Co2 Fe1 Ga1 [Fm-3m]
functional: DFT-PBEsol
μ_orb of the most magnetic element: 0.051 Bohr magnetons

Ir1 Y3 [Cmcm], P = 4 GPa
functional: DFT (r2SCAN)
largest Y–ligand distance in the first coordination shell: 2.874 Å
relative volume change: -6.026 %

D019 Ni3In
functional: DFT-PBEsol
magnetic moment: 0.1 μB per atom

Ca2 Fe1 O6 Ta1 [P4/mmm]
functional: hybrid DFT (HSE06)
magnetic moment: 0.5 μB per atom

Ge3 In1 Ir4 Sr2 [P-4m2]
functional: r2SCAN+SOC
remark: doubtful: it includes the strain energy of another functional's geometry
formation energy from the elements: -0.6 eV/atom

Lu1 Pd2 Sb1 [Fm-3m]
functional: DFT (r2SCAN)
mean atomic volume: 19 Å³/atom

Fe1 Mn1 Pt2 [Pmmm]
functional: PET-OMat-S (machine-learned potential)
remark: not the ground state
formation energy from the elements: -0.3 eV/atom

ordered In0.25Ga0.5Al0.25Sb [I-4]
functional: SCAN
formation energy from the elements: -0.2 eV/atom

C1 Nb3 Sn1 [Cmcm], (100) in-plane biaxial strain of +2%
functional: DFT-PBEsol
mean atomic volume: 16 Å³/atom

RuPtNi4Si6 [Pmm2]
functional: optB88-vdW
theoretical band gap E_g: 0.0 eV

Ta [Im-3m]
functional: DFT (r2SCAN)
DOS within ~0.2 eV of E_F: 1.278 states/eV per atom
mean carrier speed at the Fermi energy: 6.135 10⁵ m/s

Ga1 Ti6 Zn1 [Pm-3]
functional: DFT (r2SCAN)
mean atomic volume: 16 Å³/atom

As3 Ga7 N1 P3 [R3m], P = 3 GPa
functional: MACE-MPA-0 (machine-learned potential)
mean atomic volume: 20 Å³/atom

ordered TiW0.5Mo0.5Co4 [P3m1]
functional: DFT (r2SCAN)
remark: doubtful
ρ: 9.504 g/cm³
average nearest-neighbour interatomic distance: 2.451 Å
a-axis lattice constant: 4.715 Å
cell parameter along the c axis: 7.688 Å
⟨d_NN⟩ (Ti site, 16-fold coordination): 2.797 Å

Zr2W3TiC6 [P4mm]
functional: DFT-PBEsol
formation energy from the elements: -0.4 eV/atom

BaLuCuS2Se [Cmcm]
functional: hybrid DFT (HSE06)
theoretical band gap E_g: 2.0 eV